Calculated properties

Q: What does DFT (PBE) give for hexagonal Co6Ge4C in P63/mmc, hexagonal?
A: The net magnetic moment μ is 0.00 μ_B/atom.

Q: What does PW91 give for KNaNiF4 in I4mm (+2% uniaxial strain along [110])?
A: The net magnetic moment μ is 0.29 μ_B/atom.

Task: estimate the DFT-LDA result for YFe2B2 in I4/mmm (-4.5% biaxial strain in the (100) plane).
Answer: net magnetic moment μ 0.27 μ_B/atom

Task: estimate the PBE+U result for LiYCo2F8 in I422.
Answer: net magnetic moment μ 0.00 μ_B/atom

Q: What does HSE06 hybrid DFT give for stannite Cu2CoSiS4?
A: The net magnetic moment μ is 0.00 μ_B/atom.

Task: estimate the DFT-LDA result for alpha-Sr2CrO4 in I4/mmm, tetragonal.
Answer: net magnetic moment μ 0.26 μ_B/atom

Task: estimate the DFT (PBE) result for Ca2RuTaO6 in P4/mmm (on the lattice of Sr2RuTaO6).
Answer: net magnetic moment μ 0.10 μ_B/atom

Task: estimate the r2SCAN meta-GGA result for monoclinic YLu3Fe4O12 in Pm, monoclinic.
Answer: net magnetic moment μ 0.00 μ_B/atom

Task: estimate the PBE+U result for trigonal gadolinium oxyselenide (Gd2O2Se) in P-3m1, trigonal ([0001] axis strained uniaxially by +0.75%).
Answer: net magnetic moment μ 2.80 μ_B/atom

Task: estimate the revPBE result for hexagonal MnMo3P4 in P-6m2, hexagonal (at 5 GPa).
Answer: net magnetic moment μ 0.08 μ_B/atom

Q: What does DFT-LDA give for orthorhombic CrMnTe2 in Pnnm, orthorhombic (-0.75% (001) biaxial strain)?
A: The net magnetic moment μ is 0.00 μ_B/atom.

Task: estimate the DFT (PBEsol) result for a sheet of CdFeBr4 (on the lattice of MnFeBr4).
Answer: net magnetic moment μ 0.67 μ_B/atom

Task: estimate the DFT (PBE) result for monoclinic NaLiMn2S4 in Pm, monoclinic (-1.5% (001) biaxial strain).
Answer: net magnetic moment μ 1.00 μ_B/atom

Q: What does r2SCAN meta-GGA give for orthorhombic Sr4CoMoO8 in Cmmm, orthorhombic?
A: The net magnetic moment μ is 0.00 μ_B/atom.

Task: estimate the DFT (PBEsol) result for hexagonal CaMnN2 in P63/mmc, hexagonal (ferromagnetic configuration).
Answer: net magnetic moment μ 0.73 μ_B/atom

Q: What does DFT (PBEsol) give for Mn3Sn in I4/mmm?
A: The net magnetic moment μ is 0.24 μ_B/atom.

Q: What does HSE06 hybrid DFT give for FeSbO4 in F222?
A: The net magnetic moment μ is 0.00 μ_B/atom.

Q: What does DFT (PBE) give for Fe3Co2Ni in Cmmm (+1% biaxial strain in the (001) plane)?
A: The net magnetic moment μ is 2.06 μ_B/atom.

Q: What does PBE+U give for rhombohedral Gd3Pt7B2 in R-3m, rhombohedral?
A: The net magnetic moment μ is 1.80 μ_B/atom.

Q: What does RPBE give for Fe2Co3Pt3 in P-4m2?
A: The net magnetic moment μ is 1.54 μ_B/atom.

Task: estimate the r2SCAN meta-GGA result for Co2Re2O7 in R-3m.
Answer: net magnetic moment μ 0.09 μ_B/atom

Task: estimate the WC result for tetragonal EuPdRuAs2 in P4/nmm, tetragonal.
Answer: net magnetic moment μ 1.36 μ_B/atom

Q: What does HSE06 hybrid DFT give for rhombohedral Bi2FeAlO6 in R-3, rhombohedral (+2% (0001) biaxial strain, out-of-plane dimension fixed)?
A: The net magnetic moment μ is 0.50 μ_B/atom.

Task: estimate the DFT (PBEsol) result for RhCo in R-3m (-3% biaxial strain in the (11-20) plane, other dimensions held).
Answer: net magnetic moment μ 0.82 μ_B/atom